First-principles data

At the r2SCAN+rVV10 on r2SCAN geometries level, cleavage through a sheet of Ca on Ru sites in the (0001) plane of Ru [P6$_{3}$/mmc] (Ca coverage 3.95 atoms nm⁻² or 1 per 4 primitive 1×1 cells, no net cell charge, cleavage through a 2.13 Å interlayer gap) (remark: not checked against measurements) shows a change in the rigid work of separation per Ca atom (from the pure crystal's) of -1.64 eV, a peak traction (in rigid separation, estimated at r2SCAN's peak opening) of 33.9 GPa and a relative change in the peak traction (from the pure crystal's, estimated at r2SCAN's peak opening) of -19.3 %.